Simulation summary

Si on the Ir site at the coincidence interface between IrAl(110) and Ta-terminated TaN(0001) in the WC structure (site of lowest segregation energy, one solute atom per 1.14 nm², near-coincidence match of 9:16 surface cells, in-plane rotation 5.9°, misfit accommodated by straining TaN -0.4% and -4.2%) was studied in r²SCAN (remark: an idealized interface, with no sites tried inside the TaN), where its r_min(Si–Al) measured from the solute equals 2.45 angstrom, its r_min(Si–Ta) measured from the solute equals 2.56 angstrom, its r_min(Si–Ir) measured from the solute equals 2.66 angstrom, its Hirshfeld magnetic moment on the Si solute atom equals 0.00 μB and its V_Voronoi of the Si solute equals 14.5 Å³.